Computed values

LiPb3O6 (R3) by vdW-DF-cx -> density 8.64 g/cm³, energy above competing phases 25 meV/atom, states at Fermi level 0.23 per eV per atom
AlCa3Ni3 (Cmcm) by r²SCAN -> density 3.82 g/cm³, energy above competing phases 41 meV/atom, cohesive energy 3.63 eV/atom, states at Fermi level 0.51 per eV per atom
Ge3SiTi2 (Amm2) by r²SCAN -> density 6.06 g/cm³, energy above competing phases 54 meV/atom, cohesive energy 4.71 eV/atom, states at Fermi level 0.24 per eV per atom
Ac2SnTe (I41/amd) by r²SCAN+rVV10 -> density 7.48 g/cm³, energy above competing phases -16 meV/atom, cohesive energy 4.82 eV/atom, states at Fermi level 0.14 per eV per atom
Se6Ta3V (P6322) by r²SCAN+rVV10 -> density 8.93 g/cm³, energy above competing phases -66 meV/atom, cohesive energy 5.64 eV/atom, states at Fermi level 0.12 per eV per atom
BrLuO (P4/nmm) by rev-vdW-DF2 -> density 7.60 g/cm³, energy above competing phases 21 meV/atom
CaZn (Cmcm) by r²SCAN -> density 3.36 g/cm³, energy above competing phases -4 meV/atom, cohesive energy 2.03 eV/atom, states at Fermi level 0.75 per eV per atom; vs experiment: density 3.23 g/cm³ (CrB type, X-ray density, X-ray diffraction)
Ba3GaO (Pm-3m) by r²SCAN+rVV10 -> density 5.25 g/cm³, energy above competing phases 22 meV/atom, cohesive energy 3.84 eV/atom, states at Fermi level 0.70 per eV per atom
GdZn2 (Fd-3m) by r²SCAN -> density 8.35 g/cm³, energy above competing phases 57 meV/atom, cohesive energy 2.67 eV/atom, states at Fermi level 0.59 per eV per atom
Au4NaSr2 (P-1) by r²SCAN -> density 9.28 g/cm³, energy above competing phases 63 meV/atom, cohesive energy 3.25 eV/atom, states at Fermi level 0.31 per eV per atom
O4Rh2Zn spinel by r²SCAN -> density 7.19 g/cm³, energy above competing phases -38 meV/atom, cohesive energy 4.51 eV/atom
B2Fe2Ho (I4/mmm) by r²SCAN+rVV10 -> density 8.65 g/cm³, energy above competing phases 35 meV/atom, states at Fermi level 0.28 per eV per atom
Hg2ReO5 (P-1) by r²SCAN+rVV10 -> density 7.99 g/cm³, energy above competing phases 6 meV/atom, cohesive energy 4.16 eV/atom
La3Mg7Tl4 (Immm) by r²SCAN -> density 6.21 g/cm³, energy above competing phases 54 meV/atom, cohesive energy 2.59 eV/atom, states at Fermi level 0.42 per eV per atom
Sc3SbSe2 (C2/c) by r²SCAN -> density 5.20 g/cm³, energy above competing phases 42 meV/atom, cohesive energy 4.85 eV/atom, states at Fermi level 0.52 per eV per atom
O12WY6 (R-3) by r²SCAN+rVV10 -> density 5.93 g/cm³, energy above competing phases -10 meV/atom, cohesive energy 7.28 eV/atom; vs experiment: O12WY6 (Fm-3m): density 6000 kg/m³, or 6 g/cm³